vacant O site near the junction of SiO2 with the (111) surface of Si, 5.6 Å into the amorphous SiO2 from interface 2, at a site bonded to 2 Si | r²SCAN (remark: one site in one model; one charge is only metastable; the same calculation in HSE06 missed its lab check) | transition level above valence band of Si (+2/+1): -0.52 eV | transition level above valence band of Si (+2/0): -1.58 eV | transition level above valence band of Si (+1/0): -2.64 eV
O vacancy near an interface of the HfO2/SiO2/Si(001) stack, 0.9 Å into the amorphous SiO2 from interface 4, the lower (001) face of Si against SiO2, at a site bonded to 2 Si | HISS (remark: one site in one model; one charge is only metastable; the same calculation in HSE06 missed its lab check) | transition level above valence band of Si (+1/0): -0.62 eV
single Si vacancy in the near-interface region of Si3N4 on (001)-oriented Si, 3.8 Å into the Si from interface 1 | TASK (remark: one site in one model; one charge is only metastable; the defect moves or rebonds away from this site; includes a wider rearrangement of the stack; the same calculation in HSE06 missed its lab check) | transition level above valence band of Si (+2/0): -0.08 eV
interstitial H near the interface of HfO2 on Si(001), 0.3 Å into the Si from interface 1, the upper (001) face of Si against HfO2, bonded to 1 O at charge +1, bonded to 2 Hf at charge -1 | TASK (remark: one site in one model; one charge is only metastable; its depth differs with its charge; the same calculation in HSE06 missed its lab check) | transition level above valence band of Si (+1/-1): 1.16 eV
vacant O site near the junction of Si4O5N2 with the (001) surface of Si, 3.4 Å into the amorphous Si4O5N2 from interface 2, at a site bonded to 2 Si | HSE (remark: one site in one model; a metastable level; this method missed its lab check) | transition level above valence band of Si (+2/+1): 0.11 eV | transition level below conduction band of Si (+2/+1): 1.01 eV | transition level above valence band of amorphous Si4O5N2 (+2/+1): 2.43 eV | transition level below conduction band of amorphous Si4O5N2 (+2/+1): 3.57 eV